amorphous InGaZnO<sub>4</sub> cooled from the melt at 270 K/ps, O atom (bonded to 3 In and 1 Ga at 1.89 to 2.27 Å), no defects, quench #5 | DFT (r2SCAN) (remark: such values missed their lab check; a learned potential made the glass; the sign means little, as η is near 1) | quadrupole coupling C_Q of ¹⁷O 2.00 MHz | field-gradient asymmetry η 0.99
α-cristobalite SiO<sub>2</sub>(101) with a surface fluorine density of 4.9 nm⁻², etch step (*O)3SiF + Cl(g) → (*O)2SiClF + *O• (Cl• breaking the Si-O back bond, from the Si side), 1.63 nm² supercell | r2SCAN+rVV10 (remark: without the halogen atom's spin-orbit coupling) | zero-point correction to the transition-state energy (relative to the separated reactants) -0.04 eV | zero-point correction to the adsorption energy before reaction 0.01 eV | zero-point correction to the reaction energy (from the separated reactants to the product) -0.02 eV
Ru(0001) (clean surface), Se atom (bonded to 3 Ru of the surface) of reacted H2Se (split into Se (on Ru) and 2 × H (on Ru)), θ = 0.99 nm⁻² | r2SCAN ΔSCF on r2SCAN+rVV10 geometries (remark: not checked against measurements; other products may be lower) | core-level Se 3d5/2 binding-energy shift (relative to Se bonded to 2 H in gaseous H2Se, after adding the adsorbate-free surface's work function) -3.56 eV | initial-state part of the Se 3d5/2 shift (relative to Se bonded to 2 H in gaseous H2Se, after adding the adsorbate-free surface's work function) 0.77 eV | final-state (screening) part of the Se 3d5/2 shift (relative to Se bonded to 2 H in gaseous H2Se, after adding the adsorbate-free surface's work function) -4.33 eV
fluorinated monoclinic HfO<sub>2</sub>(-111) surface (18.3 F/nm²), C atom (bonded to 2 O and C) of intact adsorbed acetic acid, θ = 0.76 nm⁻² | HSE06 ΔSCF on r2SCAN+rVV10 geometries (remark: not checked against measurements; the surface is metastable, as it has a lower form; a bond of the surface opens; less sure, as electrons probably drifted into a level that the hole pulls down) | core-level C 1s binding-energy shift (relative to C bonded to 2 O and C in gaseous AcOH) 1.21 eV